At the HSE06 on r2SCAN geometries level, an In atom (bonded to 6 O at 2.14 to 2.29 Å) in amorphous InGaZnO4 of low density (5.24 g/cm³) (defect-free, quenched sample 6) (remark: such values missed their lab check, which had only other elements; a learned potential made the glass) shows a ¹¹⁵In nuclear quadrupole coupling constant (C_Q) of 106 MHz.